Simulation summary

When ZrAlFe2Ir2Ga2 [P-4m2, no. 115] is calculated with DFT-r2SCAN, the E_f is -0.46 eV per atom.

When IrAuCd2In2 [P4/mmm] is calculated with MACE-MPA-0 (machine-learned potential), the E_f is -0.11 eV per atom.

When Sn2ZrSeTe5 [P3m1, no. 156] is calculated with MACE-MPA-0 (machine-learned potential) (remark: doubtful: it includes the strain energy of another functional's geometry), the E_f is -0.41 eV per atom.

When Cd2Al2Te5 [P-3m1, no. 164] is calculated with r²SCAN+D3(BJ), the E_f is -0.44 eV per atom.

When MgRh2CoC [P4/mmm, no. 123] is calculated with MS-B86bl, the E_f is -0.19 eV per atom.

We ran DFT-r2SCAN on In4PAsBiSb [Pm, no. 6] and found that its E_f is -0.21 eV per atom.

When HgCu3S3Te [P3m1, no. 156] is calculated with DFT (LDA) (remark: doubtful: it includes the strain energy of another functional's geometry), the E_f is -0.16 eV per atom.

When RbAlHf2O6 [P4/mmm, no. 123] is calculated with DFT-r2SCAN, the E_f is -3.21 eV per atom.

When La2Pd4In3Si [P-4m2, no. 115] is calculated with DFT-PBEsol, the E_f is -0.67 eV per atom.

We ran DFT-r2SCAN on Y2Pt2In [P4/mbm, no. 127] and found that its E_f is -1.21 eV per atom.

When KAuBa2Sb2 [P-6m2, no. 187] is calculated with DFT-r2SCAN, the E_f is -0.73 eV per atom.

When Na2PdNiH6 [P-3m1, no. 164] is calculated with DFT-HSE06, the E_f is -0.21 eV per atom.

We ran DFT-PBEsol on LiLuF4 [I41/a, no. 88] and found that its E_f is -3.72 eV per atom.

We ran DFT-HSE06 on LiZnAs [P63mc] (remark: doubtful: it includes the strain energy of another functional's geometry) and found that its E_f is -0.59 eV per atom.

When IrCoNi2Al4 [I4mm, no. 107] is calculated with DFT-HSE06, the E_f is -0.73 eV per atom.

When Ag2SbGaSe4 [Ama2] is calculated with DFT-r2SCAN, the E_f is -0.26 eV per atom.

When Ca2LaPt2PdGa3 [Amm2, no. 38] is calculated with PET-OMat-S (machine-learned potential), the E_f is -0.86 eV per atom.

We ran DFT-PBEsol on LiCdInTe2Se [P1, no. 1] (P1-type order, 50% pairs of dissimilar atoms) and found that its E_f is -0.57 eV per atom.

When SrPd3Ge [Imma, no. 74] is calculated with PET-OMat-S (machine-learned potential), the E_f is -0.62 eV per atom.

When ZnS [Cmcm, no. 63] is calculated with DFT-HSE06 (remark: doubtful: it includes the strain energy of another functional's geometry), the E_f is -0.59 eV per atom. As measured, ZnS (sphalerite, F-43m) has a formation enthalpy of -205.98 kJ/mol (298.15 K).

We ran DFT-PBEsol on FeNiP [P-62m, no. 189] and found that its E_f is -0.58 eV per atom.

We ran DFT-PBEsol on Ti2Nb2Si3 [R-3m, no. 166] and found that its E_f is -0.33 eV per atom.

We ran RPA@r²SCAN on PtCoO2 delafossite and found that its E_f is -0.92 eV per atom.

When Li5HF4 [R-3m, no. 166] is calculated with DFT-r2SCAN, the E_f is -2.67 eV per atom.